First-principles data

Compound  Symmetry  Theory  Result
ThOF2  No. 59  DFT (PBEsol)  volume 12.4 Å³ per atom
LiZnNO4  I-4  RPA@r2SCAN  formation energy -0.95 eV per atom